Simulation summary

crystal; space group; theory; distance to the next valence band [eV]
Ga(OH)3; R-3; DFT-r2SCAN; 0.00
TeS7Br2; Pnma; r²SCAN+rVV10; 0.00